Relaxed structures from a DFT study of interstitial H next to interstitial H in LaAlO3 (R-3c)

They can include metastable forms, forms that only their symmetry keeps from distorting, and reference structures, such as a clean host or a free molecule. Many lattices were held, and may come from another functional. Learned potentials proposed many of the starting structures, and made any amorphous part.

A supercell with the defect (16 Al, 2 H, 16 La and 48 O atoms, charge +2), relaxed in r2SCAN:
82
Lattice="0 -6.1994 8.7408 -5.3688 3.0997 8.7408 -5.3688 -3.0997 -8.7408" pbc="T T T"
La -5.368 -3.31 -5.597
H -6.224 -1.965 -3.768
O -4.265 -2.131 -3.458
O -5.355 -4.602 -3.335
O -6.851 -2.383 -3.147
Al -5.313 -3.131 -2.142
O -3.86 -3.804 -1.239
La -5.368 -6.21 -1.093
O -5.386 -1.579 -1.059
La -2.673 -1.54 -1.062
O -6.565 -3.99 -1.019
La -8.09 -1.534 -1.038
Al -2.69 -4.651 0.004
Al -8.049 -4.647 -0.002
Al -5.367 -0.005 0.018
O -4.173 -5.308 1.022
O -8.025 -3.071 1.045
O -2.679 -3.068 1.041
O -6.812 -0.677 1.041
O -1.439 -0.685 1.043
O -5.353 -7.719 1.061
La -5.371 -3.088 1.096
O -6.879 -5.494 1.241
O -9.479 -0.828 1.157
O -4.129 -0.808 1.192
Al -5.426 -6.168 2.145
Al -8.034 -1.557 2.185
Al -2.705 -1.555 2.181
O -3.888 -6.915 3.149
O -6.611 -2.293 3.181
O -1.254 -2.325 3.171
O -5.385 -4.696 3.338
La -8.072 -4.622 3.282
La -2.655 -4.602 3.281
O -9.305 -2.419 3.319
O -3.926 -2.428 3.33
O -8.077 -0.028 3.326
La -5.367 -0.019 3.269
O -2.698 -0.038 3.339
O -6.474 -7.166 3.459
H -4.512 -7.334 3.772
Al -5.372 -3.085 4.36
Al -7.97 1.517 4.42
O -8.031 -6.17 5.417
O -2.673 -6.161 5.404
O -6.803 -3.779 5.424
O -1.444 -3.77 5.413
O -5.355 -1.507 5.409
O -4.165 0.905 5.376
La -8.035 -1.576 5.461
La -2.715 -1.597 5.462
La -5.371 -5.988 5.599
O -9.497 -3.905 5.562
O -4.115 -3.873 5.572
O -6.867 0.703 5.623
Al -8.073 -4.642 6.558
Al -2.665 -4.644 6.562
Al -5.366 0.003 6.554
O -3.886 -0.717 7.519
O -6.629 -5.37 7.586
O -1.241 -5.39 7.551
O -9.296 -5.521 7.702
O -3.931 -5.513 7.7
O -8.083 -3.128 7.699
La -5.365 -3.063 7.682
O -2.69 -3.13 7.701
O -6.566 -0.9 7.737
O -5.383 1.518 7.691
Al -0.003 -6.193 8.725
O -4.173 -2.199 9.747
La -8.018 -4.664 9.781
La -2.697 -4.658 9.805
O -5.356 -4.617 9.793
La -5.374 -0.036 9.802
O -6.853 -2.381 9.965
Al -5.373 -3.101 10.929
O -3.872 -3.802 11.861
O -6.573 -4.003 12.108
O -5.384 -1.592 12.075
Al -2.768 -4.616 13.064
Al -5.367 -0.014 13.124
La -5.371 -3.08 14.214

A supercell with the defect (16 Al, 2 H, 16 La and 48 O atoms, charge +2), relaxed in HSE06:
82
Lattice="0 -6.1994 8.7408 -5.3688 3.0997 8.7408 -5.3688 -3.0997 -8.7408" pbc="T T T"
La -5.372 -3.312 -5.589
H -6.234 -1.971 -3.746
O -4.283 -2.103 -3.46
O -5.357 -4.581 -3.364
O -6.864 -2.372 -3.121
Al -5.308 -3.134 -2.14
O -3.838 -3.814 -1.271
La -5.366 -6.213 -1.091
La -2.674 -1.542 -1.055
O -6.543 -4.023 -1.016
O -5.383 -1.603 -1.028
La -8.093 -1.534 -1.03
Al -2.69 -4.651 0.004
Al -8.049 -4.647 -0.003
Al -5.366 -0.006 0.016
O -5.356 -7.695 1.03
O -4.196 -5.276 1.018
O -8.025 -3.05 1.014
O -2.68 -3.047 1.011
O -1.456 -0.654 1.045
O -6.83 -0.647 1.039
La -5.373 -3.085 1.093
O -9.495 -0.819 1.183
O -4.147 -0.797 1.222
O -6.901 -5.484 1.272
Al -5.431 -6.164 2.142
Al -8.035 -1.557 2.186
Al -2.705 -1.555 2.182
O -3.875 -6.926 3.123
O -1.235 -2.336 3.14
O -6.592 -2.304 3.15
La -8.076 -4.624 3.286
La -2.655 -4.603 3.285
O -3.907 -2.458 3.332
O -9.289 -2.445 3.322
La -5.367 -0.021 3.27
O -5.382 -4.716 3.366
O -2.697 -0.06 3.371
O -8.074 -0.05 3.358
O -6.457 -7.195 3.461
H -4.503 -7.328 3.749
Al -5.372 -3.084 4.359
Al -7.967 1.515 4.424
O -8.033 -6.148 5.384
O -2.673 -6.139 5.372
O -6.819 -3.753 5.421
O -1.463 -3.741 5.411
O -5.358 -1.484 5.377
O -4.185 0.937 5.373
La -8.032 -1.574 5.456
La -2.715 -1.595 5.458
La -5.367 -5.986 5.59
O -9.515 -3.895 5.592
O -4.135 -3.862 5.602
O -6.887 0.713 5.655
Al -8.073 -4.642 6.556
Al -2.665 -4.644 6.561
Al -5.365 0.003 6.554
O -1.223 -5.401 7.521
O -3.865 -0.725 7.487
O -6.613 -5.38 7.56
O -9.277 -5.551 7.703
O -3.914 -5.545 7.697
O -2.69 -3.152 7.731
O -8.082 -3.149 7.729
La -5.363 -3.066 7.685
O -6.545 -0.93 7.74
O -5.382 1.496 7.722
Al -0.004 -6.193 8.726
O -4.194 -2.169 9.743
La -8.014 -4.664 9.773
La -2.696 -4.656 9.798
O -5.357 -4.595 9.762
La -5.376 -0.033 9.799
O -6.874 -2.374 9.997
Al -5.374 -3.102 10.929
O -3.852 -3.812 11.829
O -6.554 -4.036 12.11
O -5.381 -1.615 12.106
Al -2.771 -4.614 13.06
Al -5.366 -0.014 13.124
La -5.372 -3.078 14.213

A supercell with the defect (16 Al, 2 H, 16 La and 48 O atoms, charge +2), relaxed in PBEsol:
82
Lattice="0 -6.1994 8.7408 -5.3688 3.0997 8.7408 -5.3688 -3.0997 -8.7408" pbc="T T T"
La -5.371 -3.316 -5.589
H -6.221 -1.958 -3.762
O -4.295 -2.088 -3.465
O -5.357 -4.574 -3.377
O -6.868 -2.366 -3.117
Al -5.312 -3.132 -2.145
O -3.83 -3.815 -1.282
La -5.366 -6.214 -1.09
La -2.673 -1.542 -1.053
O -6.538 -4.034 -1.017
O -5.384 -1.609 -1.018
La -8.092 -1.535 -1.031
Al -2.69 -4.651 0.004
Al -8.049 -4.647 -0.003
Al -5.367 -0.005 0.015
O -5.355 -7.689 1.02
O -4.201 -5.264 1.019
O -8.023 -3.043 1.003
O -2.68 -3.039 1
O -6.835 -0.637 1.041
O -1.461 -0.645 1.046
La -5.373 -3.084 1.092
O -9.497 -0.817 1.186
O -4.153 -0.794 1.23
O -6.909 -5.483 1.284
Al -5.427 -6.167 2.147
Al -8.035 -1.557 2.186
Al -2.705 -1.555 2.182
O -3.872 -6.933 3.119
O -6.587 -2.308 3.142
O -1.232 -2.344 3.131
La -8.077 -4.624 3.287
La -2.657 -4.607 3.286
O -9.286 -2.455 3.318
O -3.902 -2.468 3.331
La -5.366 -0.022 3.271
O -5.382 -4.724 3.378
O -8.077 -0.059 3.369
O -2.698 -0.069 3.381
O -6.445 -7.21 3.466
H -4.516 -7.341 3.765
Al -5.372 -3.084 4.359
Al -7.971 1.518 4.42
O -8.031 -6.139 5.373
O -2.672 -6.13 5.361
O -6.822 -3.743 5.424
O -1.468 -3.73 5.412
O -5.358 -1.476 5.366
O -4.192 0.948 5.375
La -8.031 -1.574 5.455
La -2.712 -1.592 5.456
La -5.368 -5.982 5.59
O -9.52 -3.891 5.6
O -4.138 -3.855 5.611
O -6.896 0.715 5.666
Al -8.072 -4.642 6.556
Al -2.665 -4.643 6.56
Al -5.366 0.003 6.554
O -1.217 -5.405 7.512
O -3.858 -0.728 7.477
O -6.611 -5.382 7.556
O -9.272 -5.562 7.702
O -3.909 -5.554 7.697
O -8.085 -3.156 7.739
O -2.69 -3.16 7.742
La -5.362 -3.068 7.686
O -6.539 -0.941 7.74
O -5.383 1.488 7.732
Al -0.003 -6.193 8.727
O -4.2 -2.158 9.743
La -8.016 -4.664 9.774
La -2.697 -4.656 9.795
O -5.356 -4.587 9.751
La -5.377 -0.031 9.798
O -6.88 -2.371 10.006
Al -5.373 -3.102 10.929
O -3.843 -3.814 11.817
O -6.546 -4.047 12.108
O -5.381 -1.623 12.117
Al -2.768 -4.617 13.063
Al -5.367 -0.014 13.124
La -5.373 -3.077 14.212

A supercell with the defect (16 Al, 2 H, 16 La and 48 O atoms, charge +2), relaxed in RPBE:
82
Lattice="0 -6.1994 8.7408 -5.3688 3.0997 8.7408 -5.3688 -3.0997 -8.7408" pbc="T T T"
La -5.371 -3.309 -5.588
H -6.223 -1.966 -3.754
O -4.282 -2.1 -3.453
O -5.355 -4.579 -3.369
O -6.864 -2.37 -3.122
Al -5.31 -3.133 -2.142
O -3.836 -3.815 -1.271
La -5.366 -6.213 -1.091
La -2.675 -1.541 -1.057
O -6.545 -4.026 -1.02
O -5.387 -1.604 -1.026
La -8.091 -1.534 -1.033
Al -2.689 -4.652 0.005
Al -8.049 -4.647 -0.003
Al -5.366 -0.005 0.016
O -5.352 -7.694 1.027
O -4.194 -5.272 1.022
O -8.022 -3.047 1.01
O -2.678 -3.044 1.008
O -1.456 -0.652 1.047
O -6.828 -0.644 1.045
La -5.373 -3.085 1.093
O -9.491 -0.816 1.18
O -4.146 -0.795 1.221
O -6.902 -5.483 1.273
Al -5.429 -6.165 2.144
Al -8.036 -1.557 2.186
Al -2.705 -1.555 2.182
O -3.875 -6.928 3.124
O -1.238 -2.339 3.141
O -6.594 -2.306 3.152
La -8.074 -4.625 3.287
La -2.658 -4.605 3.285
O -9.291 -2.45 3.316
O -3.91 -2.461 3.327
La -5.366 -0.02 3.271
O -5.384 -4.719 3.371
O -8.081 -0.052 3.361
O -2.698 -0.062 3.374
O -6.458 -7.198 3.454
H -4.514 -7.333 3.757
Al -5.372 -3.085 4.36
Al -7.971 1.517 4.422
O -8.027 -6.146 5.381
O -2.672 -6.136 5.369
O -6.817 -3.748 5.427
O -1.46 -3.738 5.415
O -5.355 -1.481 5.375
O -4.184 0.941 5.378
La -8.033 -1.574 5.456
La -2.712 -1.594 5.457
La -5.368 -5.989 5.59
O -9.513 -3.893 5.591
O -4.132 -3.859 5.601
O -6.887 0.713 5.657
Al -8.072 -4.642 6.556
Al -2.665 -4.644 6.561
Al -5.364 0.002 6.555
O -1.224 -5.404 7.521
O -3.862 -0.725 7.484
O -6.617 -5.382 7.563
O -9.28 -5.554 7.698
O -3.915 -5.547 7.695
O -8.086 -3.151 7.732
O -2.692 -3.154 7.735
La -5.363 -3.068 7.683
O -6.545 -0.935 7.738
O -5.385 1.493 7.725
Al -0.004 -6.193 8.726
O -4.194 -2.164 9.745
La -8.017 -4.665 9.775
La -2.695 -4.657 9.8
O -5.354 -4.592 9.758
La -5.376 -0.03 9.8
O -6.876 -2.374 9.999
Al -5.374 -3.101 10.928
O -3.852 -3.812 11.827
O -6.554 -4.039 12.106
O -5.383 -1.617 12.109
Al -2.768 -4.615 13.062
Al -5.367 -0.014 13.123
La -5.372 -3.078 14.212
